{"compound": "Ba2TbNbO6", "space_group": "I4/m", "method": "HSE", "largest local magnetic moment (spin contribution) [Bohr magnetons]": 5.890}
{"compound": "Cu2CoGeS4", "space_group": "I-42m", "method": "BEEF-vdW", "remark": "not the ground state", "largest local magnetic moment (spin contribution) [Bohr magnetons]": 2.153}
{"compound": "rhombohedral ZnRhF₆ (zinc rhodium fluoride)", "space_group": "R3̄", "system": "(101̄0) slab, thickness t = 7.2 Å", "method": "r²SCAN", "largest local magnetic moment (spin contribution) [Bohr magnetons]": 0.629}
{"compound": "MnGa3", "space_group": "P42/mnm", "method": "vdW-DF2", "largest local magnetic moment (spin contribution) [Bohr magnetons]": 0.995}
{"compound": "CrBr2", "space_group": "P42/mnm", "system": "(001) surface, 9.4 Å film", "method": "r²SCAN", "largest local magnetic moment (spin contribution) [Bohr magnetons]": 3.832}
{"compound": "orthorhombic Na₂FeBr₄ (sodium iron bromide)", "space_group": "Cmmm", "method": "r2SCAN+rVV10", "largest local magnetic moment (spin contribution) [Bohr magnetons]": 3.628}
{"compound": "Ni2P2O7", "space_group": "C2/m", "system": "(110) surface, 9.9 Å film", "method": "BEEF-vdW", "remark": "not the ground state", "largest local magnetic moment (spin contribution) [Bohr magnetons]": 1.654}
{"compound": "Ca₂MnI₆ (calcium manganese iodide)", "system": "2D form", "method": "LDA", "largest local magnetic moment (spin contribution) [Bohr magnetons]": 4.302}